rVV10 predicts that 1T-NbSe2 in P-3m1 (+1.8% shear strain between [11-20] and [0001]) has a density of states within about 0.2 eV of the Fermi level of 0.647 states/eV per atom, a mean Fermi velocity of 4.279 10⁵ m/s, an energy relative to the unstrained cell of 0.339 meV/atom and a shear stress of 0.266 GPa.
r²SCAN-L predicts that calcium niobium tin oxide (Ca<sub>3</sub>NbSn<sub>2</sub>O<sub>9</sub>) in P-3m1 has a density of states within about 0.4 eV of the Fermi level of 0.395 states/eV per atom.
r²SCAN gives In3Al2As5 in R3m a lowest optical phonon at the zone centre (negative if imaginary) of 35.35 cm⁻¹, a mean lattice thermal conductivity at 300 K of 17.63 W/(m K), a lattice thermal conductivity across the c axis at 300 K of 21.11 W/(m K) and a mean lattice thermal conductivity at 300 K with a single isotope of each element of 17.65 W/(m K).
SCAN+rVV10 predicts that barium platinum telluride (BaPtTe) in I4<sub>1</sub>md has a volume of 28 Å³ per atom.
vdW-DF-cx predicts that BaSrCaFeSe<sub>6</sub> in F-43m (remark: doubtful: it includes the strain energy of another functional's geometry) has an energy of formation of -1.2 eV per atom.
r²SCAN gives beryllium cadmium selenide (BeCd<sub>4</sub>Se<sub>5</sub>) in I-4 (at 2 GPa) a lattice constant a of 9.234 Å, a lattice constant c of 5.894 Å, a density of 5.640 g/cm³, a mean distance to the nearest neighbour of 2.424 Å and a mean distance from the Se site to its first shell of neighbours of 2.424 Å.
rigid-ion Morse (force field) gives Mg2SnGeO6 in R3 a bulk modulus of 165 GPa.
HSE predicts that intermetallic YPd<sub>2</sub>Ga in Fm-3m has a volume of 18 Å³ per atom.